First-principles data

formula	symmetry	system	theory	frequency of the lowest Γ-point optical mode (negative values denote imaginary frequencies) [cm⁻¹]
Ti6PdAu	Pm-3	-	EAM (force field)	66.49
LiSrP	P-6m2	-	hybrid DFT (HSE06)	131.1
SnGeSiO6	P312	-1.5% (0001) biaxial strain	rigid-ion Morse (force field)	204.1
BaSr2Cd	I4/mmm	fixed BaSr2Zn cell	hybrid DFT (HSE06)	42.57